Computed values

substitutional F at the O site in low-density amorphous InGaZnO₄ (ρ = 5.24 g/cm³) (mean for 5 sites with 2 gallium and 1 zinc next to the oxygen being replaced) was studied in HSE06 (remark: a learned potential made the glass; not checked against measurements), where its O vacancy filling energy relative to ½F₂ (q = 0 empty, q = +1 filled, E_F at the CBM, negative if exothermic) equals -4.33 eV.